[harmonic transition-state theory on optB88-vdW//rev-vdW-DF2] reaction Ru(EtCp)2* → Ru(cyclo[C(CHCH3)CHCHCHCH])(EtCp)* + H* on Al-terminated RuAl(100) precovered with 14.9 Al per nm², slab cell with a surface area of 1.61 nm² (remark: the same calculation in rev-vdW-DF2 missed its lab check on clean surfaces' barriers; the barrier may be too high, as the path starts above the reactants' lowest state; the layer is metastable; only an estimate, as no saddle converged; may be too fast, as any rise to the separated fragments isn't counted): 200 °C forward rate constant, log10(k/s⁻¹) = -6.3, 300 °C forward rate constant, log10(k/s⁻¹) = -2.9, 400 °C forward rate constant, log10(k/s⁻¹) = -0.6, log10 of the reactive sticking coefficient at 300 °C = -10.9